Simulation summary

Q: What does transition-state theory on rev-vdW-DF2//r2SCAN+rVV10 give for the reaction O-[C3H9Si]* + AlMe3 → O-AlMe2* + [C3H9Si]Me (AlMe3 = trimethylaluminium) at a full inhibitor layer of (dimethylamino)trimethylsilane (bound by SiMe3(NMe2) + H* → SiC3H9* + C2H7N; 2.7 per nm²) on amorphous Al2O3 with 7.2 OH/nm² (lateral cell area 1.11 nm², under 10 Pa of gas) (remark: not checked against measurements; one patch of a glass that a learned potential made; the slab has a lower form; with estimated vibrations)?
A: The log₁₀ of the net reaction rate per surface site (s⁻¹) at 150 °C, side reactions ignored is -11.2, the log₁₀ of the net reaction rate per surface site (s⁻¹) at 250 °C, side reactions ignored is -9.5 and the log₁₀ of the net reaction rate per surface site (s⁻¹) at 350 °C, side reactions ignored is -8.3.

Task: estimate the RPBE//rev-vdW-DF2 result for OH adsorbed on the Mo(110) surface (remark: the same calculation in rev-vdW-DF2 missed its lab check).
Answer: formation energy relative to H2O(g) and H2(g) -0.88 eV

Task: estimate the HSE06-D3(BJ)//r2SCAN+rVV10 with a ωB97M-V cluster correction result for the etch step (*O)2Si(CH3)2 + HF(g) → (*O)SiF(CH3)2 + *OH (HF breaking the Si-O back bond) on amorphous SiO2 with a surface Si-CH3 density of 4.1 nm⁻² (1.45 nm² slab cell, reaction at the Si with starting bonds of 1.64 and 1.65 Å to O and 1.84 and 1.85 Å to C, of which the 1.65 Å one is cleaved) (remark: not checked against measurements; may include the release of crowding strain; one patch of a glass that a learned potential made; one site of one small amorphous model).
Answer: ΔE (separated reactants → product) -0.26 eV

Q: What does ωB97M-V//ωB97X-D3(BJ) give for gaseous BH (name: boron monohydride) (remark: not checked against measurements; more diffuse functions might bind the anion more)?
A: The EA (adiabatic) is 0.14 eV and the VDE of the anion is 0.13 eV.

Task: estimate the harmonic transition-state theory on RPBE//rev-vdW-DF2 result for the decomposition of adsorbed BOC(CF3)(CHC(CF3)(O)) to adsorbed hexafluoroacetylacetonate and an adsorbed boron atom on Ir(111) (hfac: hexafluoroacetylacetonate) (remark: the barrier may be too low, as DFT didn't follow the whole path; a much lower path may exist).
Answer: lg(k_fwd/s⁻¹) at 200 °C -2.3, lg(k_fwd/s⁻¹) at 300 °C 0.5, lg(k_fwd/s⁻¹) at 400 °C 2.5 and log10 of the reverse rate constant in s⁻¹ at 300 °C, per site at unit coverages 8.6

Q: What does RPBE//PBE0-D3(BJ) give for the gas-phase reaction Zn(C2H5)F → Zn(C2H5) + F (remark: not checked against measurements)?
A: The ΔH_298K of reaction is 509.0 kJ mol⁻¹.

Q: What does r2SCAN+rVV10 give for layered hexagonal (held flat) Ga0.75Sc0.25N with B on 16.7% of the cation sites (stress-free, one quasi-random Ga28Sc12B8N48 cell) (remark: not checked against measurements)?
A: The energy relative to the wurtzite phase is 221.9 meV per formula unit.

Task: estimate the HSE06 ΔSCF on r2SCAN+rVV10 geometries result for a Cl atom (in Cl5Si2; bonded to Si; one of 5 alike) of reacted Si2Cl6 (split into Cl5Si2 (on O) and Cl (with no bond to the surface)) on amorphous HfO2 with 6.7 OH per nm² (coverage 0.84 per nm²) (remark: its lab check passed, but had no case like this; one small patch, and a learned potential made the glass; other products may be lower).
Answer: EB(Cl 2p3/2) (adsorbate-free surface E_vac = 0, calibrated to one experimental line) 204.76 eV

Task: estimate the DFT (r2SCAN) result for cubic C (Fd-3m) (stretched along [100] with all other stress components relaxed to a constant 4 GPa hydrostatic pressure, stress and strain in excess of their hydrostatic values).
Answer: true axial stress σt under 1% tensile strain 11.0 GPa, true axial stress σt under 2.5% tensile strain 27.2 GPa, true axial stress σt under 5% tensile strain 53.1 GPa, true axial stress σt under 7.5% tensile strain 77.5 GPa, true axial stress σt under 10% tensile strain 100.4 GPa and true axial stress σt under 12.5% tensile strain 121.4 GPa

Task: estimate the DFT (r2SCAN) result for In-substituted 3C-SiC (F-43m, 1.56% of the C sublattice, dopant concentration 7.6×10²⁰ cm⁻³) (periodic dopants in charge state q = 0, undoped lattice parameters from r2SCAN, w/o SOC) (remark: not checked against measurements).
Answer: calculated mean energy of the lowest majority-spin impurity band in the gap (above the valence band edge) 1.14 eV, calculated bottom of the lowest majority-spin impurity band in the gap (above the valence band edge) 0.98 eV, calculated top of the lowest majority-spin impurity band in the gap (above the valence band edge) 1.63 eV, occupancy f of the lowest majority-spin impurity band (IB) in the gap 100 %, share on In of the lowest majority-spin impurity band in the gap 31 % and share on In's neighbors of the lowest majority-spin impurity band in the gap 26 %

Task: estimate the harmonic transition-state theory on optB88-vdW//rev-vdW-DF2 result for the splitting of adsorbed Ta(NH2)F5 into adsorbed Ta(NH)F5 and one hydrogen adatom on the nitrogen-terminated (10-11) plane of epsilon-phase TaN (remark: the same calculation in rev-vdW-DF2 missed its lab check on barriers; the barrier may be far too high, as the path may not begin at the reactant's lowest pose; further bonds break past the saddle).
Answer: log10 of the reverse rate constant in s⁻¹ at 300 °C, per site at unit coverages -12.0

Q: What does HSE06-D3(BJ) on r2SCAN+rVV10 geometries give for a 0°-aligned WS2/WS2 bilayer (bottom layer AbA, top layer BcB) (biaxial strain ε = +1%, site order: bottom to top, uppercase = anion) (remark: not checked against measurements)?
A: The electrostatic potential jump from the vacuum below to the vacuum above is -50.6 mV.